Q: What does transition-state theory on r2SCAN+rVV10 with RPBE's prefactor give for one adsorbed Mg atom on an Ni(111) substrate (remark: this method missed its lab check on barriers; only a scale, as the barrier is under 3 kT)?
A: The Γ_hop per path in the easiest direction at 25 °C is 3.8e+11 s⁻¹, the Γ_hop per path in the easiest direction at 100 °C is 5.3e+11 s⁻¹, the Γ_hop per path in the easiest direction at 250 °C is 7.8e+11 s⁻¹ and the Γ_hop per path in the easiest direction at 400 °C is 9.6e+11 s⁻¹.